With PBEsol ΔSCF on r2SCAN+rVV10 geometries, we obtain for a surface Co atom (bonded to 9 Co, and to 3 C of the adsorbate; level with the adsorbate-free surface's top heavy atom) beside intact adsorbed Mo(C6H6)2 on pristine Co(0001) (adsorption density 1.19 nm⁻²) (remark: its lab check passed, but had no case like this; partly dissociated, with a bond stretched by over 18%; about the mean of a spin-split line) an EB(Co 2p3/2) − EB(substrate Co 2p3/2) of -0.02 eV.